Computed values

SnCo2U2(100) surface [P4/mbm, no. 127], 7.2 Å slab
functional: DFT (PBEsol)
vacuum work function: 3.19 eV

InZn2Sb2(11-20) surface [P-3m1, no. 164], 4.3 Å slab
functional: r2SCAN meta-GGA
remark: doubtful
vacuum work function: 4.70 eV